Calculated properties

[r²SCAN+rVV10//rev-vdW-DF2] the reaction Al(Me-amd)I* → AlI* + Me-amd* on Al-terminated NiAl(100), Me-amd: N,N'-dimethylacetamidinate (remark: this method puts whole depositions too far uphill): reaction energy for separately adsorbed reactants and products = -0.04 eV
[DLPNO-CCSD(T)/CBS//B3LYP-D4 plus ωB97M-V/SMD solvation] the aqueous oxidation of the Si-H bond of SiH2(CH3)-H (a cluster model of hydrogen-rich SiC or SiCO) by H2O2, 3 further explicit waters, etchant at 1 mol/L, an alternative to the lowest path found, multistep oxidation (remark: this method missed its lab check): Gibbs energy of activation at 25 °C taken as the largest increase from the reactants or any preceding minimum = 149.9 kJ/mol
[r²SCAN] B1-phase ZnO with Ce occupying 4.17% of the cation sites and 4.17% of the cation sites vacant for charge compensation, stress-free, Zn44Ce2O48 SQS supercell, one configuration (remark: the same calculation in r2SCAN+rVV10 missed its lab check): relative energy (wurtzite phase = 0) = 168.8 meV per formula unit
[B3LYP-D4/C-PCM] intermediate in the aqueous cleavage of the Si-N bond of SiH(OH)2-NHSiH3 (a cluster model of silicon nitride) by HF with H3PO4, 3 further explicit waters, etchant at 1 mol/L, its parts already together, associative path; at this point: adduct: internuclear distance of the scissile Si–N bond to the leaving group = 2.056 Å, Si-F bond length (entering group) = 1.693 Å, ∠(new ligand–central atom–leaving group) = 178 deg